Computed values

1. RbKSe5 (space group Cm), (010) surface, 21.0 Å film: LDA (remark: doubtful: the cells may differ in a second way, such as a distortion that only some of them made, so their differences needn't come from the stated change) ionization energy 4.4 eV
2. (010)-oriented Bi₂AsS₂ surface (space group C2/m), thickness t = 8.1 Å: HISS ionization energy 5.4 eV
3. (100)-oriented CaCu₂GeS₄ surface (space group I4̄2m), thickness t = 8.7 Å: r²SCAN+rVV10 ionization energy 5.1 eV
4. (100)-oriented HPN₂ surface (space group P2₁2₁2₁), thickness t = 7.0 Å: LDA ionization energy 6.0 eV
5. ReSTe (space group P1̄), free-standing 2D crystal, layer count 2: revTPSS ionization energy 5.0 eV
6. MgPb2Se3 (space group P-3m1), (10-10) surface, 10.8 Å film: SG4 ionization energy 4.4 eV
7. (110)-oriented Ca₂V₂O₇ surface (space group C2/m), thickness t = 5.6 Å: r²SCAN+D3(BJ)-ATM ionization energy 7.1 eV
8. (112̄0)-oriented InAlPSb surface (space group P3m1), thickness t = 6.3 Å: PBEsol ionization energy 5.1 eV
9. (100)-oriented Zn₂GaNO₂ surface (space group Cmc2₁), thickness t = 9.6 Å: vdW-DF3-opt1 ionization energy 5.8 eV
10. (112̄0)-oriented InGa₂AlO₆ surface (space group R3̄), thickness t = 10.3 Å: PBEsol ionization energy 7.4 eV
11. Ge₄SSe₂Te, free-standing 2D crystal: WC ionization energy 4.3 eV
12. ordered Cd₀.₅Hg₀.₅Te, (001) surface slab, roughly 12 angstroms thick, using the ordered phase's crystallographic axes, outermost tellurium atoms replaced by sulfur: HSE12s ionization energy 5.3 eV
13. Sb₂SSeTe, free-standing 2D crystal: LDA ionization energy 5.3 eV
14. (001)-oriented LaAuS₂ surface (space group Pmma), thickness t = 5.8 Å: PBEsol ionization energy 4.2 eV
15. (112̄0)-oriented Ga₃AlP₂Sb₂ surface (space group R3m), thickness t = 8.2 Å: BEEF-vdW ionization energy 5.2 eV
16. (101̄0)-oriented NiAs-type MgSe surface, thickness t = 10.0 Å: MS2 ionization energy 6.3 eV